Computed values

Task: estimate the r²SCAN+U result for V2SF4 (space group P4/nmm).
Answer: E_f -2.50 eV per atom

Q: What does r2SCAN meta-GGA give for YGa3Ge (space group P-1)?
A: The E_f is -0.46 eV per atom.